optB86b-vdW gives RhIrCu₄ [P4/mmm, #123] a volume of 12.6 Å³ per atom.
r2SCAN gives KBiO₂ [C2/c, #15] (under biaxial strain of +1% in the (010) plane) an energy relative to the unstrained cell of 1.145 meV/atom and a mean in-plane stress, positive in tension of 0.958 GPa.
r2SCAN predicts that Ta₃AlB₈ [P6/mmm, #191] (using the Mg₃AlB₈ cell parameters) has a mean distance to the nearest neighbour of 1.983 Å and a mean distance from the Ta site to its 12 nearest neighbours of 2.472 Å.
r2SCAN gives Pd₅InP [P4/mmm, #123] a formation energy of -0.61 eV per atom.
PBEsol predicts that HfTa₃Rh₄ [Cm, #8] (+1.6% equibiaxial strain in (001), other strain components zero) has a density of states within about 0.2 eV of the Fermi level of 0.820 states/eV per atom, an energy relative to the unstrained cell of 12.87 meV/atom and a mean in-plane stress, positive in tension of 7.726 GPa.
evGW0@PBEsol gives RbBa₂TaO₅ [Immm, #71] (+1.6% equibiaxial strain in (010), other strain components zero) a computed smallest direct gap of 4.721 eV.
r2SCAN predicts that RbYIn₂Br₆ [R3, #146] has a mean electron effective mass of 1.88 electron masses.
r2SCAN gives MnNi₂SnN [P4/mmm, #123] (remark: doubtful: the cell and its end members may not have kept one structure) an energy of mixing from Mn3SnN and Ni3SnN in the Pm-3m structure of -60.52 meV/atom.
r2SCAN gives Li₂MgPbSe₃S [P1, #1] a volume of 25.5 Å³ per atom.
r2SCAN predicts that PbAg₂Se₂ [P3̄m1, #164] (remark: without LO-TO splitting) has a highest zone-center phonon frequency of 162 cm⁻¹.
LDA predicts that Mg₂Y₃In [P3̄m1, #164] has a density of states within about 0.4 eV of the Fermi level of 0.863 states/eV per atom.
HSE06 gives Cd₃Zn₄Te₇ [R3m, #160] a volume of 31.7 Å³ per atom.
HSE06 predicts that In₂Ga₅P₃As₄ [R3m, #160] (using the In₂Al₅P₃As₄ cell parameters) has a computed smallest direct gap of 0.990 eV.
PBEsol predicts that BeO [F4̄3m, #216] (at 8 GPa) has a mean lattice thermal conductivity at 300 K of 485.1 W/(m K) and a mean lattice thermal conductivity at 300 K with a single isotope of each element of 496.5 W/(m K). Measurements on BeO (P63mc) at ambient pressure find a thermal conductivity of 209 W/(m K) (311 K).
r2SCAN gives Rb₂GeF₄Br₂ [I4/mmm, #139] (under biaxial strain of +2.25% in the (100) plane) an energy relative to the unstrained cell of 2.519 meV/atom and a mean in-plane stress, positive in tension of 0.682 GPa.
PBEsol gives In₆GaP₇ [R3m, #160] a transverse speed of sound in a polycrystal of 2.683 km/s and an elastic Debye temperature of 306.2 K.
r2SCAN gives WAgPtNi [I4̄m2, #119] a volume of 14.4 Å³ per atom.
r2SCAN gives InFeCl₆ [P1̄, #2] a computed band gap of 1.42 eV.
SOGGA11 gives CaHfIr [P4/nmm, #129] a density of states within about 0.2 eV of the Fermi level of 1.074 states/eV per atom.
r2SCAN gives LiSrCuCl6 [P312] (remark: doubtful) a hole mass (harmonic mean over directions) of 4.834 m_e.
PBEsol predicts that MoRu₂Ni [P4/mmm, #123] has an elastic constant C13 of 243.7 GPa, an elastic constant C33 of 432.5 GPa, an elastic constant C44 of 197.1 GPa, a Poisson's ratio (Hill average) of 0.278, a longitudinal speed of sound in a polycrystal of 6.739 km/s and a transverse speed of sound in a polycrystal of 3.739 km/s.
r2SCAN predicts that LaPt2Ga [R-3m] has a density of states within about 0.2 eV of the Fermi level of 0.519 states/eV per atom, a mean Fermi velocity of 5.790 10⁵ m/s, a Drude plasma energy (mean over directions) of 5.556 eV, a Drude plasma energy (in the basal plane) of 6.107 eV, a Drude plasma energy (along c) of 4.245 eV and a resistivity times mean free path, ρλ (mean over directions) of 11.25 10⁻¹⁶ Ω m².
B3LYP gives ZnY₂F₈ [C2/m, #12] a volume of 13.7 Å³ per atom.
AM05 gives LiAlTe₂ [I4̄2d, #122] a volume of 30.1 Å³ per atom.